Calculated properties

CCSD(T)//ωB97X-D3(BJ) gives the electron-attachment-induced cleavage of vapor-phase TiCl2Br into neutral TiCl2 and the atomic bromine anion (remark: not checked against measurements) a thermodynamic threshold (T = 0 K) of 0.62 eV.
r2SCAN-D4//ωB97X-D3(BJ) gives O-atom loss on electron ionization of gaseous FeOBr2 (products: FeBr2⁺ + O + 2 e⁻) (remark: not checked against measurements; the double hybrid and the other functionals disagree) a thermodynamic threshold (T = 0 K) of 12.55 eV.
scalar-relativistic LDA predicts that the isolated neutral Os–Pt diatomic system (collision treated classically, repulsive wall only, lowest state found, as a function of relative translational energy) (remark: not checked against measurements) has a momentum-transport cross section for collisions at 100 eV of 5.24 Å², a momentum-transport cross section for collisions at 300 eV of 3.64 Å², a momentum-transport cross section for collisions at 1000 eV of 2.23 Å² and a momentum-transport cross section for collisions at 3000 eV of 1.31 Å².
r2SCAN-D4//rev-vdW-DF2 gives solid Ta(NtBu)(NMe2)3 (hypothetical molecular solid isotypic with the niobium analogue, ordered approximant of a disordered crystal, R-3, Z(primitive) = 2) (remark: the same calculation in rev-vdW-DF2 missed its lab check on differences between like compounds; melting and decomposition are ignored; this method overstates metal-organics' vapor pressures, on average over tenfold) a log₁₀[p_vap(25 °C)/Pa] of 1.3, a log₁₀[p_vap(75 °C)/Pa] of 3.5, a log₁₀[p_vap(125 °C)/Pa] of 5.1 and an equilibrium sublimation temperature at p = 1 Torr of 315 K.
r2SCAN ΔSCF on r2SCAN+rVV10 geometries gives a C atom (bonded to 3 H and Pt; 5.5 Å above the adsorbate-free surface's top heavy atom; one of 2 alike) of intact adsorbed Pt(MeCp)Me3 on pristine CoSi2(111) terminated by a complete Si–Co–Si triple layer (surface concentration Γ = 0.91 nm⁻²) (remark: its lab check passed, but had no case like this; a charge-transfer final state, so the main line may lie higher) a C 1s core-level binding energy relative to EF (calibrated against one experimental peak) of 284.28 eV.
LAK on r2SCAN geometries gives an H atom (of a hydroxyl; nearest O at 0.989 and 1.73 Å; its O has Ga at 1.90 Å (which has 4 O), Zn at 2.14 Å (4 O), Zn at 2.33 Å (4 O)) at interstitial H (charge +1; as a hydroxyl; nearest metals Ga at 2.4 Å, Ga at 2.6 Å, Zn at 2.6 Å, Zn at 2.6 Å and Zn at 2.6 Å) in amorphous Ga-Zn oxide (Ga:Zn = 1:1) (remark: such values missed their lab check, which had only other elements; a learned potential made the glass; includes a lasting rearrangement of the glass) a ²H quadrupolar coupling constant (C_Q) of 0.218 MHz and an electric field gradient asymmetry parameter of 0.02.
ωB97M-V//ωB97X-D3(BJ) predicts that YCl2⁻ formation by electron attachment to gas-phase YCl2I with loss of a neutral iodine atom (remark: not checked against measurements) has a thermodynamic threshold (T = 0 K) of 2.22 eV.
PBEsol ΔSCF on HSE06 geometries predicts that an N atom (bonded to 4 Ga at 1.89 to 2.05 Å; 4.7 Å from the defect's centre; 1.2 Å into the GaN from the interface at the N face (000-1) of GaN) at an N vacancy (charge +3; 5.9 Å into the GaN from the interface at the N face (000-1) of GaN) in a stack of SiO2 on the polar faces of GaN (remark: atoms' shifts narrowly missed their lab check; one small model of the interface; not converged with the cell's size) has a N 1s core-level shift relative to the mean binding energy inside defect-free GaN of 0.38 eV and an initial-state (IS) core-level shift ΔEIS of N 1s, with the mean binding energy inside the defect-free GaN taken as zero of 0.23 eV.
PBEsol on HSE06 geometries predicts that C on O's site next to P on Si's site in α-quartz SiO2 (P3221) (charge 0, spin 1/2, about C1 symmetry) has a spin population summed over all C atoms of 0.75 electrons, a spin population summed over all O atoms of 0.16 electrons, a spin population summed over all P atoms of 0.06 electrons and a spin population summed over all Si atoms of 0.03 electrons.
HSE06 on r2SCAN geometries gives an O atom (bonded to 1 In, 1 Ga and 1 Zn; 3.08 Å from the defect) at an O vacancy holding two H (charge 0; as two H on metals; the missing O was bonded to 2 In and 1 Zn; nearest metals In at 2.0 Å, In at 2.1 Å, Zn at 2.2 Å, Ga at 2.9 Å and Zn at 3.3 Å) in amorphous InGaZnO4 (cooled at 3 K/ps) (remark: such values missed their lab check; a learned potential made the glass) a C_Q(¹⁷O) of -3.36 MHz.
r2SCAN+rVV10 predicts that the polar Pca2₁ phase of Hf0.5Zr0.5O2 with 12.5 cat.% Y and compensating vacancies on 3.12% of O sites (relaxed lattice parameters and positions (zero stress), one Hf14Zr14Y4O62 SQS, no configurational averaging) (remark: not checked against measurements) has an arithmetic mean of the Voigt and Reuss bulk moduli of 210 GPa and a Hill average of the shear modulus, μH of 91 GPa.
PBEsol ΔSCF on HSE06 geometries predicts that a Zn atom (bonded to 4 O at 1.90 to 2.16 Å and 1 Zn at 2.69 Å; 4.4 Å from the defect's centre; 4.4 Å into the amorphous InGaZn4O7 from the interface) at C on O's site with added H (charge +4; spin moment 1 μB; 1.6 Å into the amorphous InGaZn4O7 from the interface) in a stack of amorphous InGaZn4O7 with an amorphous Al2O3 overlayer (remark: atoms' shifts narrowly missed their lab check; one small model of the interface; the mean of any spin-split line; includes a wider rearrangement of the stack; a lower structure may be missing) has a Zn 2p XPS peak shift toward higher binding energy from the average position inside the amorphous InGaZn4O7 before the defect is introduced of 0.89 eV.
r2SCAN+rVV10 gives Ru lattice-matched in-plane to an V(110) substrate (remark: this method missed its lab check on wetting; the slab's magnetism may be an artefact) a ΔEf (ML 2) per atom vs. unstrained bulk metal of 0.64 eV, a ΔEf (ML 3) per atom vs. unstrained bulk metal of 0.29 eV and an energy per atom to bury the first monolayer beneath the top substrate layer of 0.14 eV.
harmonic transition-state theory on r2SCAN+rVV10//rev-vdW-DF2 gives surface decomposition of SiClF* to SiCl* + F* on the Si termination of TiSi2(111) in the C54 phase (remark: the same calculation in rev-vdW-DF2 missed its lab check on barriers) a base-10 logarithm of the forward reaction rate constant in s⁻¹ at 200 °C of 2.5, a base-10 logarithm of the forward reaction rate constant in s⁻¹ at 300 °C of 4.3, a base-10 logarithm of the forward reaction rate constant in s⁻¹ at 400 °C of 5.6 and a log10 of the reverse rate constant in s⁻¹ at 300 °C, per site at unit coverages of 8.0.
HSE06-D3//r2SCAN+rVV10 predicts that AlMe2Cl adsorbed on bare monoclinic WO3(001) (coverage 0.92 per nm², intact) (remark: not checked against measurements; at best metastable, as a reacted form is lower in r2SCAN+rVV10) has an adsorption energy referenced to half a gas-phase [AlMe2Cl]2 molecule of -0.87 eV.
RPBE//r2SCAN+rVV10 gives the reaction SiH3CH3(g) → SiH2CH3* + H* (dissociative adsorption) at the two atoms of one dimer (bare Si and bare Si) on H-terminated Si(001)-(2×1) except at the reaction site (in-plane supercell area 2.36 nm²) (remark: r2SCAN+rVV10 missed its lab check on barriers) an activation barrier relative to the adsorbed state of 0.31 eV, an ETS − E(separated reactants) of 0.32 eV and an activation energy for the back reaction of 2.03 eV.
binary-encounter-Bethe (BEB) theory on Hartree-Fock orbitals with an ωB97M-V threshold predicts that gaseous C2F5CH=CH2 (name: 3,3,4,4,4-pentafluoro-1-butene) (remark: not checked against measurements) has an E(σ_max) for electron-impact ionization of 110 eV.
RPBE//rev-vdW-DF2 predicts that F-covered CoSi(100) surface with Co/Si termination (atomic F adlayer) (slab cell with a surface area of 1.17 nm²) (remark: not checked against measurements) has an integral formation energy per adsorbate at 0.9 nm⁻², referred to gaseous F2 of -3.61 eV, an integral formation energy per adsorbate at 2.6 nm⁻², referred to gaseous F2 of -3.61 eV and an integral formation energy per adsorbate at 5.1 nm⁻², referred to gaseous F2 of -3.55 eV.
r²SCAN gives [1-100] symmetric tilt grain boundary with (33-62) boundary plane in hcp Ru a distance from the centre of the largest interstitial void to the nearest atomic nucleus of 2.03 Å.
r2SCAN + harmonic transition-state theory gives diffusion of interstitial Cl in cubic Rh (No. 225) (remark: not checked against measurements; the small cell strains the interstitial, raising its energy; the small cell strains the saddle, raising its energy; most of the impurity would be trapped at vacancies, so a measured diffusivity would be lower) a log₁₀[D(100 °C)/(m² s⁻¹)] of -24.0, a log₁₀[D(400 °C)/(m² s⁻¹)] of -16.1, a log₁₀[D(800 °C)/(m² s⁻¹)] of -12.4, an apparent activation energy of the diffusion coefficient at 400 °C of 1.31 eV and a log10 D0 (D0 in m²/s, T = 400 °C) of -6.2.
rev-vdW-DF2 on r2SCAN+rVV10 geometries gives a single Pb adatom on suspended graphene with a Stone–Wales (55-77) defect (remark: not checked against measurements) an out-of-plane migration barrier through the layer from the landing site of 8.38 eV.
PBEsol (partly with r2SCAN force constants) + T-matrix and Boltzmann transport gives a Sr atom occupying a Si lattice site (Sr_Si) in 4H-SiC (4H, Si(k) site, q = -2, defect concentration 1×10²⁰ cm⁻³, free-carrier scattering neglected, directionally averaged) (remark: the same calculation in r2SCAN missed its lab check on dopants that give free carriers; the defect's scattering is probably a little low; may not be converged in the phonon mesh; from a small supercell, whose images affect the defect strongly) a lattice contribution to the thermal conductivity at 200 K of 190 W/m-K, a lattice contribution to the thermal conductivity at 400 K of 107 W/m-K and a lattice contribution to the thermal conductivity at 600 K of 79.0 W/m-K.
rev-vdW-DF2 with spin-orbit coupling predicts that rhombohedrally stacked 3L-GaS in the AbbA BccB CaaC configuration (stacking listed bottom to top, anions in uppercase) (remark: not checked against measurements) has a contribution of layer 2 from the bottom to the conduction band minimum of 41 % and a contribution of layer 3 from the bottom to the conduction band minimum of 28 %.
r2SCAN+rVV10 gives the reaction HCl(g) → Cl* + H* (dissociative adsorption) at the two atoms of one dimer (bare As and bare As) on clean GaAs(001)-c(4×4)β surface (the block's central dimer, A_cell = 1.28 nm²) (remark: this method missed its lab check on barriers) an activation barrier relative to the adsorbed state of 0.89 eV, an ETS − E(separated reactants) of 0.69 eV, an activation energy for the back reaction of 0.17 eV and an overall kinetic barrier (largest cumulative energy climb between any state and a later one) of 0.89 eV.